Calculated properties

Ti₃Mo (Immm, #71)
functional: LDA
electronic DOS in a window of about ±0.2 eV centered on the Fermi energy: 1.368 states/eV per atom
mean Fermi velocity ⟨vF⟩: 2.765 10⁵ m/s

CaCo₂GeP (I4mm, #107), lattice parameters set to SrCo₂GeP values
functional: WC
electronic DOS in a window of about ±0.2 eV centered on the Fermi energy: 0.532 states/eV per atom

WTi₂Al (P4₂/mmc, #131)
functional: r2SCAN
electronic DOS in a window of about ±0.2 eV centered on the Fermi energy: 1.377 states/eV per atom

Hf3N (R-3c)
functional: WC
electronic DOS in a window of about ±0.2 eV centered on the Fermi energy: 0.711 states/eV per atom